compound & symmetry & functional & volume [Å³/atom] \\
\hline
hexagonal Al3 C1 Ta5 & No. 193 & r2SCAN meta-GGA & 15.4 \\
hexagonal Cl3 In1 V1 & No. 194 & r2SCAN+rVV10 & 24.0 \\